First-principles data

compound & space group & system & method & remark & result \\
\hline
MnNaCs$_{2}$F$_{6}$ & Fm$\bar{3}$m, no. 225 & - & PBE & - & average DOS within approximately ±0.2 eV of the Fermi level 0.495 states/eV per atom; spin polarization near the Fermi level 100 %; highest spin moment of any atom 3.655 μ_B \\
AlB$_{2}$P$_{2}$As & P3m1, no. 156 & +3% (10$\bar{1}$0) biaxial strain, out-of-plane dimension fixed & PBE & - & average DOS within approximately ±0.2 eV of the Fermi level 0.242 states/eV per atom \\
InGa2As2Bi & P3m1 & - & PBEsol+D3(BJ) & - & average DOS within approximately ±0.2 eV of the Fermi level 0.172 states/eV per atom \\
gamma-Nb$_{4}$N$_{3}$ & I4/mmm, no. 139 & -3.6% (001) biaxial strain, out-of-plane dimension fixed & PBEsol & - & average DOS within approximately ±0.2 eV of the Fermi level 0.371 states/eV per atom; strain energy 85.14 meV per atom; average of the two in-plane principal stresses (tension taken as positive) -35.67 GPa \\
simple cubic Bi & Pm-3m & - & SCAN & - & average DOS within approximately ±0.2 eV of the Fermi level 0.506 states/eV per atom; average v$_{F}$ 17.89 10⁵ m/s \\
ReMoS$_{3}$Te & P3m1, no. 156 & - & LDA & - & average DOS within approximately ±0.2 eV of the Fermi level 0.510 states/eV per atom; highest spin moment of any atom 0.000 μ_B \\
SnP & I4mm & - & PBEsol & - & average DOS within approximately ±0.2 eV of the Fermi level 0.248 states/eV per atom; average v$_{F}$ 13.62 10⁵ m/s; Hill-averaged shear modulus G$_{H}$ 40.41 GPa; Young's modulus (Voigt–Reuss–Hill average) 101.2 GPa; E − E(P$\bar{3}$m1) -59.39 meV per atom; polycrystalline Poisson's ratio ν (Hill average) 0.253 \\
Hf$_{2}$Si$_{2}$PI & P4mm, no. 99 & - & r²SCAN & doubtful & average DOS within approximately ±0.2 eV of the Fermi level 0.162 states/eV per atom \\
Al$_{2}$Ni$_{3}$Mn & P4/mmm, no. 123 & - & LDA & - & average DOS within approximately ±0.2 eV of the Fermi level 0.585 states/eV per atom; spin polarization near the Fermi level -19.93 %; highest spin moment of any atom 3.208 μ_B \\
CdCoPb$_{2}$O$_{4}$ & P4/mmm, no. 123 & - & r²SCAN & - & average DOS within approximately ±0.2 eV of the Fermi level 0.537 states/eV per atom; spin polarization near the Fermi level -75.70 %; highest spin moment of any atom 1.942 μ_B \\
Bi$_{2}$LaLi & P4/nmm, no. 129 & uniaxial strain ∥ [110]: +1.5%, transverse dimensions constant & PBEsol & doubtful & average DOS within approximately ±0.2 eV of the Fermi level 0.321 states/eV per atom; strain energy 1.340 meV per atom \\
MoGeSi & I4mm, no. 107 & (001) biaxial strain, ε = -1% & PBE & - & average DOS within approximately ±0.2 eV of the Fermi level 0.149 states/eV per atom; strain energy 3.887 meV per atom; average of the two in-plane principal stresses (tension taken as positive) -4.311 GPa \\